Simulation summary

| Compound | Case | Functional | Remark | Number of unpaired electrons (nα − nβ) at r = 1.6 Å | Number of unpaired electrons (nα − nβ) at r = 2.4 Å |
|---|---|---|---|---|---|
| an isolated pair of neutral Y and Hf atoms | lowest electronic state found, spin-unrestricted | scalar-relativistic LDA | unlike r2SCAN's | 1 | 1 |